Calculated properties

Calculations on a sheet of WSeTe (-1% uniaxial strain in its plane, at right angles to a shortest lattice vector) with DFT-HSE06 yield a calculated band gap of 1.92 eV.